At the r²SCAN level, γ-manganese tetraphosphide (at T = 600 K) shows a median mean free path Λ of thermal energy carriers of 52 nm, a median vg of heat-carrying phonons of 4.7 km/s and a τ_median of heat-conducting phonons of 9.9 ps.